With r²SCAN+rVV10, we obtain for ordered GeSe0.75S0.25 (P-1) a bulk modulus B_0 of 29 GPa. With r2SCAN, we obtain for β-lanthanum a bulk modulus B_0 of 23 GPa. In experiments on La (Fm-3m), the bulk modulus is 24.8 GPa (fcc).